Computed values

Calculations on the (11-26) rhombohedral Ti3ON surface in No. 148 with r2SCAN yield a specific surface energy of 2.08 J/m2.
With r2SCAN, we obtain for the (31-1) surface of HfTiNb4O8N4 in P21 a specific surface energy of 1.27 J/m2.
Calculations on the (103) tetragonal Li2Ti3Pd2AuIn2Al surface in No. 119 with r2SCAN yield a specific surface energy of 1.48 J/m2.
With r2SCAN, we obtain for the (011) orthorhombic SmNiB4 surface in No. 55 (treated as non-magnetic) a specific surface energy of 1.83 J/m2.
Calculations on the (331) cubic DyRhZn2 surface in No. 225 with PBEsol (remark: perhaps lowered by a distortion) yield a specific surface energy of 1.04 J/m2.
With r2SCAN, we obtain for the (110) cubic PtZn4 surface in No. 229 a specific surface energy of 1.11 J/m2.
With PBEsol, we obtain for the (100) tetragonal Pd2InSb surface in No. 123 a specific surface energy of 0.60 J/m2.
With r2SCAN+rVV10, we obtain for the (110) orthorhombic KNaMg2H2F4 surface in No. 71 a specific surface energy of 0.77 J/m2.